Calculated properties

- V_O near the a-HfO2/a-SiO2 interface, 1.2 Å into the amorphous HfO2 from interface 1: HISS (remark: one site in one model; a metastable level in HSE06; the same calculation in HSE06 missed its lab check) ε(+1/0) − E_VBM, a-HfO2 4.30 eV
- V_O near the a-HfO2/a-Al2O3 interface, 3.1 Å into the amorphous Al2O3 from interface 2, at a site bonded to 3 Al: TASK (remark: one site in one model; a metastable level in HSE06; the same calculation in HSE06 missed its lab check) ε(+1/0) − E_VBM, a-HfO2 3.36 eV